Computed values

When tetrakis(dimethylamido)hafnium adsorbed on a full inhibitor layer of aniline (bound by aniline → C6H6N* + ½ H2; 2.0 per nm²), less one molecule per cell, on clean cobalt (0001) surface (1.47 nm² supercell, gas pressure 10 Pa) is calculated with transition-state theory on optB88-vdW//r2SCAN+rVV10 (remark: not checked against measurements; it binds more strongly between the inhibitors; rates may be too high at low temperature; with estimated vibrations), the log₁₀ of the equilibrium fractional surface coverage of the undissociated molecule at 250 °C, reactions excluded is -3.2. When one N2 molecule in a-SiBCN containing 8 at.% H (Si28B24N54C8H10 cell) (at one cell's bottleneck, in a ring of 5 Si, 2 B and 7 N atoms, centred 1.59 Å from the nearest atom of the undisturbed glass, closest contact N to H 1.93 Å, at the transition state) is calculated with r2SCAN+rVV10 (remark: the glass is a bond-switching model; for the intact gas, which may also react with the glass), the net molecular charge (Bader) is -0.07 e, the bond distance within the molecule is 1.114 angstrom, the maximum displacement magnitude among the glass matrix atoms is 0.62 angstrom and the deformation energy of the glass is 0.42 eV. We ran LAK on r2SCAN geometries on an O atom (bonded to 3 In; 3.32 Å from the defect) at an O vacancy (charge 0; the missing O was bonded to 2 In and 1 Ga; nearest metals Ga at 1.9 Å, In at 1.9 Å, In at 2.4 Å, Zn at 3.3 Å and Zn at 3.4 Å) in InGaZnO4 (amorphous, low density, 4.75 g/cm³) (remark: such values missed their lab check; a learned potential made the glass; the structure isn't a minimum in HSE06) and found that its ¹⁷O quadrupolar coupling constant C_Q is 4.99 MHz. When the reaction Cl(g) → Cl(surface) on ruthenium (0001) surface, bare before adsorption, with 7.9 × 10¹⁴ Cl atoms/cm² adsorbed (periodic surface cell, 0.76 nm² in area) is calculated with rev-vdW-DF2//r2SCAN+rVV10 (remark: r2SCAN+rVV10 missed its lab check), the mean energy change of the reaction on going from zero to this coverage is -3.65 eV. When the gas-phase ion-pair formation e⁻ + GeMe3(NCO) → GeMe3⁺ + NCO⁻ + e⁻ is calculated with PBE0-D3(BJ)//ωB97X-D3(BJ) (remark: not checked against measurements), the thermochemical reaction threshold ΔE(0 K) is 7.33 eV. We ran r2SCAN-D4//ωB97X-D3(BJ) on gaseous Mo(OAc)2 (name: bis(acetato)molybdenum) (remark: not checked against measurements) and found that its vertical IP is 8.07 eV, its adiabatic ionization energy (AIE) is 7.13 eV and its VEA is 0.19 eV. We ran HSE06-D3(BJ)//r2SCAN+rVV10 on the reaction SiH4(g) → SiH3* + H* (dissociative adsorption; SiH3 goes to the Ge atom and H to the Sn atom) at the two atoms of one dimer (bare Ge and bare Sn) on otherwise hydrogen-covered germanium (001)-(2×1) surface (slab model with a 2.56 nm² lateral cell) (remark: r2SCAN+rVV10 missed its lab check on barriers) and found that its activation energy from the adsorbed state is 1.52 eV, its ΔETS with reactants at infinite separation as reference is 1.12 eV, its energy barrier of the reverse step is 2.56 eV and its overall activation energy, largest rise from any state to a later one is 1.52 eV. When the etch step *HfF5 + *O + HF(g) + HF(g) → *HfF5-F + *O-H + HF(g) (HF splitting its H-F bond over HfF5 and O, with a second HF as the proton's relay) on a-HfO2 with 6.7 F/nm² (at a site where one Hf atom starts bonded to F at 1.89, F at 2.06, F at 2.09, F at 2.15, F at 2.16, O at 1.96 Å, 1.19 nm² cell) is calculated with RPBE//r2SCAN+rVV10 (remark: not checked against measurements; a better way to the gas may need less; one patch of a glass that a learned potential made; one site of one small amorphous model; the barrier may be largely the molecule's release from another site; the surface is metastable, as it has a lower form), the effective barrier including desorption, defined as the largest rise from any state to a later state is 0.59 eV. When an O atom (bonded to 1 In, 2 Ga and 1 Zn; 3.55 Å from the defect) at interstitial H (charge -1; as H on metal; nearest metals In at 1.8 Å, In at 2.0 Å, Ga at 2.8 Å, Zn at 3.3 Å and Zn at 3.4 Å) in a-In–Ga–Zn–O with cation ratio In:Ga:Zn = 4:2:3 is calculated with DFT-r2SCAN (remark: not checked against measurements; a learned potential made the glass; usually not the lowest form at this charge; includes a lasting rearrangement of the glass; without the cell's charged background, about 0.2 eV higher per unit of positive charge; with the core hole its sign may differ), the initial-state O 1s binding energy relative to the average for oxygen in the defect-free film is 0.80 eV and the initial-state ΔBE(O 1s) vs. the same atom without the defect is 0.02 eV. When the ligand transfer F* + BCl3 → Cl* + BFCl2, which hands Cl to a top Si atom (originally bonded to 3 O and 1 F) on a-SiO2 with 4.1 F/nm² (periodic surface cell, 1.45 nm² in area) is calculated with ωB97M-V//r2SCAN+rVV10 with a CCSD(T) cluster correction (remark: not checked against measurements; one patch of a glass that a learned potential made), the binding energy of the reactant on the surface before reaction (negative if bound) is -0.47 eV, the ΔEr from isolated reactants to desorbed products is 0.01 eV, the energy of the adsorbed products relative to the separated reactants, before desorption is -0.18 eV and the desorption energy of the gaseous reaction product is 0.18 eV. We ran r2SCAN-D4//ωB97X-D3(BJ) on the gas-phase dissociative ionization e⁻ + BMeCl2 → BCl2⁺ + CH3 + 2 e⁻ (remark: not checked against measurements) and found that its thermochemical reaction threshold ΔE(0 K) is 11.65 eV. When the reaction [C2H5O]* + Mo(CO)6 → [C2H5O]Mo(CO)5* + CO at a full inhibitor layer of ethanol (bound by EtOH → C2H5O* + ½ H2; 6.7 per nm²), less one molecule per cell, on clean tungsten (110) surface (1.48 nm² supercell, gas pressure 10 Pa) is calculated with transition-state theory on r2SCAN+rVV10 (remark: not checked against measurements; from a constrained structure, not a true saddle; the final products' energy is unknown; the reference layer relaxed to a lower form; with estimated vibrations), the log10 of the net turnover frequency in s⁻¹ at 150 °C, neglecting competing reactions is -41.8, the log10 of the net turnover frequency in s⁻¹ at 250 °C, neglecting competing reactions is -34.3 and the log10 of the net turnover frequency in s⁻¹ at 350 °C, neglecting competing reactions is -29.2. When tetragonal (P4mm) BaTiO3(001) sandwiched between short-circuited Ir(001) electrodes (17 cation planes thick, ending in BaO, fcc Ir strained to fit the film, abrupt single-domain model) is calculated with PBEsol on r2SCAN+rVV10 geometries (remark: not checked against measurements; carriers spilled into the film in r2SCAN+rVV10, so barriers and fields reflect a pinned band edge, not the interface), the E⊥ in the film (normal to the film plane, negative if opposing P) is 2.7 MV/cm. When the gas-phase formation of SiH3Cl and CH4 from SiH3CH3 and HCl by protonolysis is calculated with ωB97M-V//ωB97X-D3(BJ), the enthalpy of reaction at 298 K is -91.2 kJ mol⁻¹, the free enthalpy of reaction ΔrG at 100 °C and 1 bar is -89.3 kJ mol⁻¹, the free enthalpy of reaction ΔrG at 200 °C and 1 bar is -88.6 kJ mol⁻¹, the free enthalpy of reaction ΔrG at 300 °C and 1 bar is -87.6 kJ mol⁻¹ and the free enthalpy of reaction ΔrG at 400 °C and 1 bar is -86.5 kJ mol⁻¹. When a C atom (bonded to 3 H and Si; one of 2 alike) of intact adsorbed SiMe2(NMe2)2 on Mo(110)-(2×1) with 0.5 ML of O in threefold hollow sites (coverage 0.89 × 10¹⁴ cm⁻²) is calculated with r2SCAN ΔSCF on r2SCAN+rVV10 geometries (remark: its lab check passed, but had no case like this; the hole is probably overscreened in this small cell), the C 1s core-level binding energy relative to EF (calibrated against one experimental peak) is 283.98 eV. When the system of one Se atom and an unsupported 1H-WS2 monolayer with one vacant S site in its upper face (where it lands from above) is calculated with r2SCAN+rVV10, the height above the sheet's mid-plane is 1.74 Å, the Bader net charge Q_Se is -0.50 e, the magnetic moment in the PAW sphere of Se is 0.00 μB, the d_min(guest Se–sheet W) is 2.53 angstrom, the maximum atomic displacement in the sheet is 0.19 angstrom and the net magnetic moment is 0.00 μB. We ran DFT-r2SCAN on a free-standing 0.9 nm thick (010) film of PtSi (Pnma) (5 atomic layers, 300 K, current along [001]) (remark: not checked against measurements) and found that its width-normalized ballistic conductance is 2.75 G₀/nm, its Sharvin conductance per unit cross section GSh/A is 0.236 ×10¹⁵ S/m², its ratio of ballistic conductance per cross-sectional area to that of the bulk is 0.603 and its σ/σ_bulk (same constant τ) is 0.297. We ran DD-r2SCAN on a substitutional Sc dopant in diamond cubic silicon (N↑ − N↓ equivalent to 0 μB at q = +1 and 1 μB at q = 0, higher-lying local minimum at q = +1) (remark: one charge would lose its carrier to a band; such values missed their lab check) and found that its effective vibrational quantum ħΩ at charge +1 along the generalized coordinate Q between charge states +1 and 0 is 13 meV, its Franck–Condon shift dFC in charge state 0, from the geometry of charge state +1 is 0.21 eV, its Huang–Rhys factor in charge state 0, starting from the geometry of charge state +1 is 19, its effective vibrational quantum ħΩ at charge 0 along the generalized coordinate Q between charge states +1 and 0 is 11 meV and its full width at half maximum of the emission band at 0 K for electron capture at charge +1 is 0.07 eV. We ran r2SCAN+rVV10 on wurtzite AlN with Sc on 16.7% of the cation sites ((0001) film at +2% biaxial strain, one quasi-random Al40Sc8N48 cell, single domain) and found that its clamped-ion piezoelectric coefficient e33 is -0.36 C/m², its e33 − e33^(0), with e33^(0) the clamped-ion term is 2.93 C/m² and its C33 (clamped-ion) is 381 GPa. When the gas-phase reaction In(OEt) → In + OEt is calculated with ωB97M-V//PBE0-D3(BJ) (remark: not checked against measurements; spin-orbit coupling is treated only roughly), the DH_298 (bond dissociation enthalpy) is 325.9 kJ mol⁻¹, the reaction Gibbs free energy at 298 K and 1 bar is 289 kJ mol⁻¹, the reaction Gibbs free energy at 500 K and 1 bar is 262 kJ mol⁻¹ and the reaction Gibbs free energy at 700 K and 1 bar is 235 kJ mol⁻¹. We ran r2SCAN+rVV10 on wurtzite AlN with substitutional Be on 6.25% of cations, charge-compensated by N vacancies on 2.08% of the N sublattice (stress-free, Al45Be3N47 SQS supercell, one configuration, monodomain) (remark: not checked against measurements) and found that its elastic constant C11 is 381 GPa, its elastic constant C12 is 134 GPa, its elastic constant C13 is 105 GPa, its elastic constant C33 is 356 GPa and its elastic constant C44 is 115 GPa. When interstitial H (charge 0; as H on metal; nearest metals Zn at 1.7 Å, Ga at 2.5 Å, In at 2.8 Å, Ga at 2.9 Å and In at 2.9 Å) in a-In–Ga–Zn–O with cation ratio In:Ga:Zn = 3:2:1 is calculated with HSE06 on r2SCAN geometries (remark: not checked against measurements; a learned potential made the glass; this form is never the stable one in HSE06), the standard deviation σ of the entire In, Ga and H hyperfine pattern in ESR is 18.6 mT, the rms width of the whole ESR spectrum from In, Ga and H hyperfine coupling with the dominant nucleus omitted is 9.5 mT and the PR_spin (fraction of cell, ≈170 atoms) is 0.028. When a substrate-free layer, 0.44 nm thick, parallel to the (110) plane of silver (Ag) (Fm-3m, #225) (3 ML thick) is calculated with DFT-r2SCAN (remark: not checked against measurements), the energy ΔE above the bulk crystalline phase (T = 0 K) is 0.537 eV atom⁻¹ and the energy relative to bulk, normalised to the nominal surface area (T = 0 K) is 1.08 J/m². We ran r2SCAN+rVV10 on the reaction O-[C3H9Si]* + MoO2Cl2 → O-MoO2Cl* + [C3H9Si]Cl at a full inhibitor layer of chlorotrimethylsilane (bound by SiMe3Cl + H* → SiC3H9* + HCl; 2.7 per nm²), less one molecule per cell, on amorphous Al2O3 surface with an OH density of 7.2 nm⁻² (1.11 nm² of surface per supercell) (remark: not checked against measurements; one patch of a glass that a learned potential made; the slab has a lower form) and found that its ΔE‡ relative to the separated reactants is 0.17 eV, its activation barrier from the adsorbed state is 1.36 eV, its reaction energy from the separated reactants to the adsorbed products is -0.68 eV and its overall energy change of reaction from isolated reactants to isolated products is -0.22 eV. When wurtzite AlN co-doped with B (4.17% of cation sites) and La (4.17% of cation sites) (zero pressure, one Al44B2La2N48 SQS) is calculated with DFT-HSE06 (remark: the same calculation in r2SCAN+rVV10 missed its lab check), the ε∞ perpendicular to c is 4.39 and the ε∞ parallel to c is 4.52. We ran B2GP-PLYP-D3(BJ)//ωB97X-D3(BJ) on gas-phase dissociative attachment (e + AlF(NH2)2 → NH2⁻ + AlF(NH2)) (remark: not checked against measurements) and found that its thermochemical reaction threshold ΔE(0 K) is 3.91 eV. When Zr-doped rutile TiO2 (4 Zr replacing Ti in 8 formula units) (stress-free P1 structure, single quasirandom configuration, undistorted rutile axes chosen so that a ≤ b) is calculated with DFT-PBEsol (remark: not checked against measurements; the cell is polar, so this may be a frozen ferroelectric's response; undoped rutile TiO2 comes out much too soft; includes local shifts around the defects), the ionic polarisation using formal charges is 9.7 μC/cm2. We ran r2SCAN ΔSCF on r2SCAN+rVV10 geometries on an I atom (bonded to 2 Zr of the surface) of reacted SiH2I2 (split into H2ISi (on O and Zr) and I (on Zr)) on bare m-ZrO2(-111) surface (coverage 0.75 × 10¹⁴ cm⁻²) (remark: not checked against measurements; other products may be lower) and found that its ΔBE(I 3d5/2) vs. I bonded to Si in SiH2I2(g) is -2.67 eV, its ΔBE_initial(I 3d5/2) vs. I bonded to Si in SiH2I2(g) is -1.12 eV and its final-state term of ΔBE(I 3d5/2) vs. gas-phase SiH2I2 (reference I bonded to Si) is -1.55 eV. When the gas-phase reaction ZrCl4 + H2S → ZrCl3(SH) + HCl is calculated with transition-state theory on r2SCAN-D4//PBE0-D3(BJ) (remark: not checked against measurements; the saddle lies below the separated products; the barrier from the reactants' complex may be much higher), the log10 of the pseudo-first-order rate coefficient (s⁻¹) at 200 °C under 100 Pa of the co-reactant is -2.4, the log10 of the pseudo-first-order rate coefficient (s⁻¹) at 300 °C under 100 Pa of the co-reactant is -1.4 and the log10 of the pseudo-first-order rate coefficient (s⁻¹) at 400 °C under 100 Pa of the co-reactant is -0.7. When a Zn atom (bonded to 4 O at 1.96 to 2.02 Å; 2.2 Å from the defect's centre; 1.5 Å into the amorphous In3GaZn2O8 from the interface) at an O vacancy (charge +2; 1.6 Å into the amorphous In3GaZn2O8 from the interface) in a stack of amorphous In3GaZn2O8 capped with amorphous HfO2 is calculated with PBEsol ΔSCF on HSE06 geometries (remark: atoms' shifts narrowly missed their lab check; one small model of the interface; includes a wider rearrangement of the stack), the Zn 2p CLS vs. mean BE inside defect-free a-In3GaZn2O8 is 0.70 eV, the initial-state term of the Zn 2p XPS chemical shift, measured from the mean peak position within the amorphous In3GaZn2O8 layer of the model without the defect is 0.81 eV and the Zn 2p final-state shift, referenced to the mean peak position in the interior of the pristine amorphous In3GaZn2O8 is -0.11 eV. When the second intermediate in the aqueous cleavage of the Si-N bond of Si(OSiH3)(NH2)2-NHSiH3 (a cluster model of silicon oxynitride) by water (helped by H3PO4) (3 further explicit waters, etchant at 1 mol/L, associative path; at this point: adduct) is calculated with B3LYP-D4/C-PCM, the Si–N(leaving group) distance is 1.722 angstrom. We ran DFT-r2SCAN on an O atom (bonded to 3 In and 1 Ga; 3.27 Å from the defect) at interstitial H (charge -1; as H on metal; nearest metals In at 1.9 Å, In at 1.9 Å, Ga at 2.7 Å, Zn at 3.0 Å and Zn at 3.0 Å) in a-In–Ga–Zn–O with cation ratio In:Ga:Zn = 3:1:1 (remark: not checked against measurements; a learned potential made the glass; usually not the lowest form at this charge; includes a lasting rearrangement of the glass; without the cell's charged background, about 0.2 eV higher per unit of positive charge; with the core hole its sign may differ) and found that its initial-state O 1s binding energy relative to the average for oxygen in the defect-free film is 0.31 eV and its initial-state ΔBE(O 1s) vs. the same atom without the defect is -0.03 eV.